Calculated properties

crystal; case; theory; remark; result
MoS2; recoiling S atom, 2H polytype, 3-fold Mo-coordinated, 150-atom supercell at 0 K, r2SCAN+rVV10 lattice constants, recoil along [-1 0.04 0.96 0.42], 4° from the nearest bond direction, impact parameter 0.2 Å to the Mo atom 2.4 Å ahead, single trajectory at a 24.8 eV recoil; r2SCAN molecular dynamics; -; "time of the highest potential energy 111.7 fs; distance of the struck atom from its site (at the highest potential energy) 3.06 Å; closest Mo-Mo approach in the cell 2.48 Å; closest Mo-S approach in the cell 1.49 Å; closest S-S approach in the cell 1.81 Å"
pristine (10-10) facet of Ru; ordered monolayer of the amine C6H7N (R-NH2 → RNH2*, R = phenyl), 3.49 × 10¹⁴ molecules/cm², 2 per cell; optB88-vdW on rev-vdW-DF2 geometries; "this kind of calculation missed its lab check; such changes were mostly too negative; noisy by about 0.05 eV; a ring has leant over, and binds through its carbons"; change in work function on coating -1.99 eV
clean (001) face of HfO2 in the monoclinic phase; "Si atom (in C3H9Si; bonded to 3 C, and to O of the surface) of reacted SiMe3(NHSiMe3) (split into C3H10NSi (on Hf) and C3H9Si (on O)), adsorbate coverage of 0.95 per nm²"; PBEsol ΔSCF on r2SCAN+rVV10 geometries; "not checked against measurements; the surface is metastable, as it has a lower form; other products may be lower"; core-level Si 2p3/2 binding-energy shift (relative to Si bonded to N and 3 C in gaseous SiMe3(NHSiMe3)) 0.46 eV
aqueous-phase reaction of F⁻/NH4⁺ with the low-k OSG model cluster Si(OH)F2–CH3 that breaks the Si–C bond; 3 additional explicit water molecules, 1 M preassociated etchant, associative pathway; ωB97M-V/SMD//B3LYP-D4; this method missed its lab check; "gas-phase electronic part of the Gibbs energy barrier at 25 °C 122.3 kJ/mol; continuum solvation part of the Gibbs energy barrier at 25 °C -31.2 kJ/mol; zero-point part of the Gibbs energy barrier at 25 °C 2.6 kJ/mol; thermal enthalpy part of the Gibbs energy barrier at 25 °C -2.9 kJ/mol; entropic (-TΔS) part of the Gibbs energy barrier at 25 °C 59.1 kJ/mol"